Q: What does ωB97M-V//ωB97X-D3(BJ) give for gaseous MoCpH⁻ (sextet, anion of: (cyclopentadienyl)hydridomolybdenum)?
A: The ΔE_el(S = 5/2 → S = 1/2) is 0.20 eV and the electronic energy difference E(quartet) − E(sextet) is 0.40 eV.

Task: estimate the ωB97M-V//ωB97X-D3(BJ) result for the gas-phase dissociation TiCpH3⁺ (rearranged) → TiCpH2 + H⁺ (remark: not checked against measurements; unsure, as CCSD(T) disagrees).
Answer: fragmentation energy at 0 K 9.05 eV

Q: What does TASK give for O vacancy with 2 added H atoms near the amorphous Al2O3/amorphous InGaZn4O7 interface (0.7 Å into the amorphous Al2O3 from interface 1) (remark: one site in one model; shallow levels aren't counted; the passivant doesn't stay bonded at the defect; includes a wider rearrangement of the stack)?
A: The lowest-formation-energy charge state with the Fermi level at the valence band edge of amorphous InGaZn4O7 is 4 e and the q at E_F = E_CBM of amorphous InGaZn4O7 is 2 e.

Task: estimate the r2SCAN+rVV10 result for the AlN (0001) face bearing NH3 on one in four first-layer Al atoms and NH2 on all the others, once Cl has displaced 3.0 NH2/nm² (1.00 nm² cell) (remark: the polar slab has an unscreened field).
Answer: mean atoms-in-molecules (AIM) charge by Bader partitioning for added Cl with Al coordination number 1 -0.83 e and r(Cl-Al), average bond length for added Cl atoms bonded to 1 Al 2.200 Å

Task: estimate the rev-vdW-DF2//PBE0-D3(BJ) result for the gas-phase reaction BH3 → BH2 + H (remark: not checked against measurements).
Answer: enthalpy change for the reaction at 298 K 434.8 kJ/mol

Q: What does HSE06-D3(BJ)//r2SCAN+rVV10 give for the etch step (*O)3Sn(OH) + HCl(g) → (*O)3SnCl + H2O(g) (HCl replacing OH; Sn in place of the reacting Si atom) on α-cristobalite SiO2(101) with 4.9 single silanols per nm² (1.63 nm² cell) (remark: r2SCAN+rVV10 missed its lab check on barriers; a higher saddle may lie on the way; the saddle covers only a later part of the step)?
A: The ΔE‡ relative to the initial state of the path is 0.19 eV, the barrier height relative to the separated reactants is -0.96 eV and the ΔE_overall (maximum of later-state minus earlier-state energy, incl. desorption) is 0.59 eV.

Q: What does r2SCAN + spin-orbit coupling + Boltzmann transport with a constant mean free path give for Mg2Rh5GeB2 (P4/mbm) (r2SCAN structure) (remark: the same calculation in r2SCAN missed its lab check)?
A: The initial slope dρ_H/dB of the ordinary Hall resistivity for B ∥ a at 295 K (negative if electron-like) is 11.4 ×10⁻¹⁰ m³/C, the weak-field ordinary Hall constant at 295 K for a c-axis field (positive if hole-like) is 10.2 ×10⁻¹⁰ m³/C and the ordinary R_H at 295 K (low-field limit, directional average, negative if electron-like) is 11.0 ×10⁻¹⁰ m³/C.

Task: estimate the LAK on r2SCAN geometries result for an In atom (neighbours O at 2.08, 2.12, 2.18, 2.21, 2.27 and 2.29 Å; nearest metal Zn at 3.11 Å; 3.53 Å from the defect) at an O vacancy (charge +1; the missing O was bonded to 2 In and 2 Zn; nearest metals Zn at 2.0 Å, In at 2.1 Å, In at 2.4 Å, Zn at 2.8 Å and In at 3.4 Å) in amorphous In-Ga-Zn oxide (In:Ga:Zn = 2:1:3) (remark: a learned potential made the glass; it may ionize in a larger cell; this form is never the stable one in HSE06).
Answer: s-projected atomic spin population (PAW sphere) 0.003 electrons, l = 1 projected spin population in the atom's PAW augmentation sphere -0.001 electrons and net spin of d character in the atom's projector augmented-wave sphere 0.000 electrons